Computed values

Fe$_2$GeSi (No. 123) was studied in DFT-r2SCAN, where its plasma energy equals 3.75 eV, its Fermi-surface rms average of v$_F$ equals 7.48 ×10⁵ m/s, its resistivity–mean free path product (ρλ) equals 27.6 ×10⁻¹⁶ Ω m², its minimum plasma energy ħω_p equals 3.68 eV, its maximum plasma energy ħω_p equals 3.79 eV and its ρλ along the most favorable axis equals 27.3 ×10⁻¹⁶ Ω m².
Within DFT-r2SCAN, Rh2AuSn2 (P4/mbm) is found to have a ⟨q$_{Bader}$⟩(Rh) of -0.61 e, a ⟨q$_{Bader}$⟩(Au) of -0.34 e and a ⟨q$_{Bader}$⟩(Sn) of 0.78 e.
Within DFT-r2SCAN, La$_3$Ru$_2$Si$_4$ (No. 12) is found to have a modulus of rigidity (G) of 43.7 GPa, a Young's modulus (Y) of 114 GPa, a Poisson's ratio (μ) of 0.30, a D$_{calc}$ of 6.31 g/cc, a bulk modulus of elasticity of 95.4 GPa and an A$_U$ of 0.76.
Within DFT-r2SCAN, Sr2Au4ZnAl3 (P-4m2) is found to have an interband ε$_2$ at 0.5 eV of 86, an interband ε$_2$ at 0.75 eV of 53, an interband ε$_2$ at 1 eV of 36, an interband ε$_2$ at 1.25 eV of 29, an interband ε$_2$ at 1.5 eV of 25 and an interband ε$_2$ at 2 eV of 15.